Formula & Symmetry & System & Method & Result & observed \\
\hline
Zn2AsBr & P3m1 & -1.5% biaxial strain in the (11-20) plane & DFT (LDA) & a-axis lattice constant 4.023 angstrom; lattice parameter c 6.564 angstrom; ρ 5.083 g cm⁻³; average nearest-neighbour interatomic distance 2.392 angstrom; smallest first-neighbour distance of bromine 2.589 angstrom; longest Br bond length in the first coordination shell 2.876 angstrom & - \\
B2 AuY & - & on the lattice of YZn & PET-OMAD-S (machine-learned potential) & aggregate compressional wave velocity VP 3.671 km s⁻¹; polycrystalline transverse sound velocity 1.828 km s⁻¹; Debye temperature from elastic constants 218.5 K & - \\
BaTiTe2H2 & Pmm2 & - & DFT-PBE & ρ 6.039 g cm⁻³; average nearest-neighbour interatomic distance 2.352 angstrom; a-axis lattice constant 3.836 angstrom; cell length b 4.192 angstrom; lattice parameter c 7.565 angstrom; average first-shell bond length around the Te site 2.977 angstrom & - \\
GeSi11 & Cm & -0.8% biaxial strain in the (001) plane & DFT (LDA) & volume 20 A^3/atom & - \\
CdZn5S4Se2 & P3m1 & - & MACE-MPA-0+D3(BJ) (machine-learned potential) & B0 69 GPa & - \\
CaFeSi2O6 & C2/c & +1% biaxial strain in the (100) plane & PET-OMat-S (machine-learned potential) & strain energy Es 0.948 meV/atom; mean in-plane stress (negative in compression) 1.238 GPa & - \\
SnSi4Ge5 & I-4 & -1% uniaxial strain along [100] & PET-OMat-S (machine-learned potential) & volume 23 A^3/atom & - \\
bcc Ta & - & at 2 GPa & EAM (force field) & B0 201 GPa & Ta (Im-3m) at ambient pressure: bulk modulus 190 GPa (298 K) \\